| formula | symmetry | method | remark | result |
|---|---|---|---|---|
| Rb2NiF6 | Fm-3m | r2SCAN+U | - | distance to the next valence band 0.00 eV |
| CsAmCl3 | P4/mbm | DFT-HSE06 | - | theoretical least direct gap 2.15 eV |
| Ra3In2MoO9 | P-3m1 | DFT-r2SCAN | - | energy above hull 0.0 meV/atom; cohesive energy 5.15 eV/atom; density 8.51 g/cm³; formation energy with spin-orbit coupling -2.453 eV/atom |
| MnTi(PO4)2 | R3 | r2SCAN+U | - | formation energy -2.69 eV/atom |
| Ni2Rh9Ir | P4/mmm | DFT-r2SCAN | - | mean Bader charge (Ni) 0.26 e; mean Bader charge (Rh) -0.04 e; mean Bader charge (Ir) -0.12 e |
| ScMg2Pt | Cmcm | DFT-r2SCAN | - | shear modulus 29.9 GPa; Young's modulus 79.8 GPa; Poisson ratio 0.33; density 6.00 g/cm³; hydrostatic bulk modulus 79.6 GPa; universal anisotropy index 1.8 |
| SmErNCl3 | C2/m | r2SCAN+rVV10 | - | distance to the next valence band 0.56 eV |
| La2Pt6InB | R-3m | DFT-r2SCAN | - | field gradient Vzz (In) -14.2 ×10²¹ V/m²; field gradient's asymmetry (In) 0.00; quadrupole coupling size (In) 265 MHz; highest NQR line (In) 44.2 MHz |
| TlRhPaS3 | Cmcm | DFT-r2SCAN | - | states at Fermi level with spin-orbit coupling 0.16 per eV per atom |
| Sr2LuFeO6 | Fm-3m | r2SCAN+U | - | magnetic moment 0.00 μB/atom |
| Na4PrPu3S8 | R-3m | DFT-r2SCAN | - | electron effective mass 8.40 m_e |
| Mg4Ag3Bi | R-3m | DFT-r2SCAN | - | shear modulus 18.3 GPa; Young's modulus 49.2 GPa; Poisson ratio 0.35; density 6.35 g/cm³; hydrostatic bulk modulus 53.0 GPa; universal anisotropy index 3.3 |
| BaAsF | C2/m | r2SCAN+rVV10 | - | mean Bader charge (Ba) 1.52 e; mean Bader charge (As) -0.65 e; mean Bader charge (F) -0.87 e |
| CuMn2(PO4)2 | P-1 | r2SCAN+U | - | electrons per atom (filled shells, O 2p) 5.1; band centre from the valence band top (filled shells, O 2p) -4.34 eV |
| Y5BiTe4 | I4/mmm | r2SCAN+rVV10 | - | electrons per atom (filled shells, Y 4d) 2.2; electrons per atom (filled shells, Bi 6s) 1.6; band centre from the Fermi level (filled shells, Bi 6s) -11.63 eV; electrons per atom (filled shells, Bi 6p) 3.9; band centre from the Fermi level (filled shells, Bi 6p) -3.04 eV; electrons per atom (filled shells, Te 5s) 1.6 |
| YCu2Au4Al | R-3m | DFT-r2SCAN | - | field gradient Vzz (Y) -0.41 ×10²¹ V/m²; field gradient's asymmetry (Y) 0.00; field gradient Vzz (Cu) 2.10 ×10²¹ V/m²; field gradient's asymmetry (Cu) 0.00; quadrupole coupling size (Cu) 11.2 MHz; highest NQR line (Cu) 5.60 MHz |
| YInTe2 | P3m1 | r2SCAN+rVV10 | - | electron mass (in the ab plane) 0.95 m_e; electron mass (along c) 1.8 m_e |
| C22H28N6O8Zn | P-1 | r2SCAN+rVV10 | - | electron density of states mass 6.2 m_e; effective density of conduction states at 300 K 3.9e+20 per cm³; distance to the next conduction band 0.92 eV; hole mass 7.8 m_e; hole density of states mass 7.2 m_e; effective density of valence states at 300 K 4.8e+20 per cm³ |
| BaSr2CaCl8 | Pmmm | r2SCAN+rVV10 | - | formation energy -2.90 eV/atom |
| C4H4BrCu3N6 | P-1 | DFT-HSE06 | - | theoretical band gap 3.46 eV |
| HfPd5In2 | I4/mmm | DFT-r2SCAN | - | theoretical band gap 0.00 eV |
| MnPaP2N6 | C2/c | DFT-r2SCAN | - | largest spin moment within a sphere 3.23 μB |
| spinel CaY2S4 | - | DFT-HSE06 | - | theoretical band gap 3.51 eV |
| MoMnCo4 | F-43m | DFT-r2SCAN | - | field gradient Vzz (Mo) 0.00 ×10²¹ V/m²; field gradient Vzz (Mn) 0.00 ×10²¹ V/m²; field gradient Vzz (Co) -5.36 ×10²¹ V/m²; field gradient's asymmetry (Co) 0.00; quadrupole coupling size (Co) 54.4 MHz; highest NQR line (Co) 11.7 MHz |
| Hf3Co2NiGa3 | P-62m | DFT-r2SCAN | - | sizes of spin moments (with spin-orbit coupling, Co) 0.88 μB |
| C6H16Cl4N2Pb | P2_1/c | r2SCAN+rVV10 | - | bulk over shear modulus 3.06; longitudinal sound speed 3.26 km/s; transverse sound speed 1.56 km/s; mean sound speed 1.75 km/s; Debye temperature 229 K; minimum lattice thermal conductivity 0.69 W/(m K) |
| AgPd2O3 | P-3m1 | DFT-r2SCAN | - | bulk over shear modulus 3.08; longitudinal sound speed 4.15 km/s; transverse sound speed 1.98 km/s; mean sound speed 2.22 km/s; Debye temperature 279 K; minimum lattice thermal conductivity 0.80 W/(m K) |
| Ca4Mg3In | R-3m | DFT-r2SCAN | - | states at the Fermi level 0.70 per eV per atom |
| La4IrS3 | I4/mmm | r2SCAN+rVV10 | - | states at the Fermi level 1.04 per eV per atom |
| AgWAsO6 | P-31c | DFT-r2SCAN | - | elastic constant (C11) 239 GPa; elastic constant (C12) 157 GPa; elastic constant (C13) 40.6 GPa; elastic constant (C33) 66.4 GPa; elastic constant (C44) 12.9 GPa; elastic constant (C15) 2.3 GPa |
| Cs4SnGeS6 | Cm | r2SCAN+rVV10 | - | formation energy -1.16 eV/atom |
| Nd3Ag4Sn4 | Immm | DFT-r2SCAN | metallic, and in good metals electrons carry most of the heat | bulk over shear modulus 1.80; longitudinal sound speed 4.03 km/s; transverse sound speed 2.27 km/s; mean sound speed 2.53 km/s; Debye temperature 260 K; minimum lattice thermal conductivity 0.57 W/(m K) |